Formula  System  Method  Remark  Result
gaseous CuMe2  name: dimethylcopper  B2GP-PLYP-D3(BJ)//ωB97X-D3(BJ)  not checked against measurements  vertical ionization energy 7.89 eV; adiabatic ionization potential with rearrangement of the cation 5.74 eV
gaseous CoCl(NH2)  name: amidochlorocobalt  ωB97M-V//ωB97X-D3(BJ)  not checked against measurements  vertical ionization energy 9.42 eV; VEA 1.66 eV; electron affinity (adiabatic) 1.74 eV; anion vertical electron detachment energy (VEDE) 1.91 eV
gaseous Li(O2CH)  name: (formato)lithium  ωB97M-V//ωB97X-D3(BJ)  not checked against measurements  vertical ionization energy 10.50 eV; adiabatic ionization potential with rearrangement of the cation 9.31 eV
gaseous Co(EtCp)2  name: bis(ethylcyclopentadienyl)cobalt  B2GP-PLYP-D3(BJ)//ωB97X-D3(BJ)  the double hybrid and the other functionals disagree  vertical ionization energy 4.43 eV
gaseous Si(SH)2  name: bis(sulfanyl)silicon  r2SCAN-D4//ωB97X-D3(BJ)  not checked against measurements  vertical ionization energy 8.82 eV; ionization energy (adiabatic) 8.45 eV; VEA 0.50 eV; electron affinity (adiabatic) 0.84 eV; anion vertical electron detachment energy (VEDE) 1.44 eV
gaseous In(SiH3)  name: (silyl)indium  CCSD(T)//ωB97X-D3(BJ)  not checked against measurements  vertical ionization energy 7.49 eV; ionization energy (adiabatic) 7.19 eV; VEA 0.66 eV; electron affinity (adiabatic) 0.73 eV; anion vertical electron detachment energy (VEDE) 0.76 eV
gaseous GeMeF2  name: difluoro(methyl)germanium  PBE0-D3(BJ)//ωB97X-D3(BJ)  not checked against measurements  vertical ionization energy 9.46 eV; ionization energy (adiabatic) 8.28 eV; VEA 1.72 eV; electron affinity (adiabatic) 2.38 eV; anion vertical electron detachment energy (VEDE) 2.83 eV
gaseous GeH2(CF3)  name: dihydrido(trifluoromethyl)germanium  PBE0-D3(BJ)//ωB97X-D3(BJ)  not checked against measurements  vertical ionization energy 9.34 eV; ionization energy (adiabatic) 8.38 eV; VEA 1.60 eV; electron affinity (adiabatic) 2.34 eV; anion vertical electron detachment energy (VEDE) 2.98 eV
gaseous Al(PH3)  name: (phosphine)aluminium  B2GP-PLYP-D3(BJ)//ωB97X-D3(BJ)  not checked against measurements  vertical ionization energy 5.49 eV; ionization energy (adiabatic) 5.30 eV; VEA 0.21 eV; electron affinity (adiabatic) 0.35 eV; anion vertical electron detachment energy (VEDE) 0.47 eV
gaseous AsH2  name: arsenic dihydride  ωB97M-V//ωB97X-D3(BJ)  not checked against measurements  vertical ionization energy 9.30 eV; VEA 1.17 eV; electron affinity (adiabatic) 1.19 eV; anion vertical electron detachment energy (VEDE) 1.18 eV
gaseous SbOCl  name: chlorooxoantimony  r2SCAN-D4//ωB97X-D3(BJ)  not checked against measurements  vertical ionization energy 10.20 eV; ionization energy (adiabatic) 9.88 eV; VEA 1.72 eV; electron affinity (adiabatic) 1.98 eV; anion vertical electron detachment energy (VEDE) 2.06 eV
gaseous IrH2  name: iridium dihydride  PBE0-D3(BJ)//ωB97X-D3(BJ)  not checked against measurements  vertical ionization energy 8.82 eV; ionization energy (adiabatic) 8.77 eV; VEA 0.80 eV